Computed values

According to PBEsol, O4RuV (Cmmm) (biaxially strained by -1.5% in the (001) plane) has a longest distance from V to its first shell of neighbours of 1.888 Å and a strain normal to the (001) plane of 1.715 %.
At the PBEsol level, O8TaV3 (Amm2) (ε_[010] = -0.5%, uniaxial) shows a longest distance from V to its first shell of neighbours of 2.025 Å and a mean transverse strain of 0.216 %.
According to PBE, O10Ta3V (Amm2) (biaxially strained by +2.25% in the (100) plane) has a longest distance from V to its first shell of neighbours of 2.010 Å and a strain normal to the (100) plane of -0.180 %.
At the LDA level, Pb2S6TiV (Pmm2) shows a longest distance from V to its first shell of neighbours of 2.055 Å.
At the PBEsol level, Ca2N3V (C2/c) (biaxially strained by +2.25% in the (001) plane) shows a longest distance from V to its first shell of neighbours of 1.864 Å and a strain normal to the (001) plane of -1.265 %.
At the PBE level, MoSi6TaV (P2) (under 3 GPa pressure) shows a longest distance from V to its first shell of neighbours of 2.764 Å and a change in volume of -1.556 %.
At the PBE level, W2TiVO8 (Immm) (-2.4% biaxial strain in the (001) plane) (remark: not the ground state) shows a longest distance from V to its first shell of neighbours of 1.939 Å and a strain normal to the (001) plane of 0.789 %.
According to PBEsol, Nb2Si4TiV (Pmm2) (ε_[100] = +1.2%, uniaxial) has a longest distance from V to its first shell of neighbours of 2.851 Å and a mean transverse strain of -0.586 %.
At the PBE level, α-O4TeV (ε_[100] = +4.5%, uniaxial) shows a longest distance from V to its first shell of neighbours of 2.083 Å and a mean transverse strain of -0.674 %.
At the PBEsol level, Rb2VPAs (Immm) (at 4.5 GPa) shows a longest distance from V to its first shell of neighbours of 2.388 Å and a change in volume of -11.73 %.
According to r2SCAN, Si6TaVZr (P2) (ε_[010] = -0.75%, uniaxial) has a longest distance from V to its first shell of neighbours of 2.858 Å and a mean transverse strain of 0.125 %.
At the r2SCAN level, C4Hf2NbV (Pmmm) (biaxially strained by -3% in the (001) plane) shows a longest distance from V to its first shell of neighbours of 2.197 Å and a strain normal to the (001) plane of 1.704 %.
According to PBE+D3(BJ), Hf3VS8 (P2/m) (-1% uniaxial strain along [010]) has a longest distance from V to its first shell of neighbours of 2.426 Å and a mean transverse strain of 0.185 %.
At the PBEsol level, Ta2Nb2VN5 (Imm2) shows a longest distance from V to its first shell of neighbours of 2.197 Å.
At the r2SCAN level, O8VWZr2 (Cmmm) (biaxially strained by -0.5% in the (001) plane) shows a longest distance from V to its first shell of neighbours of 2.154 Å and a strain normal to the (001) plane of 0.356 %.
According to PBEsol, GaVS4 (Cmcm) (+0.8% biaxial strain in the (001) plane) has a longest distance from V to its first shell of neighbours of 2.231 Å and a strain normal to the (001) plane of -0.347 %.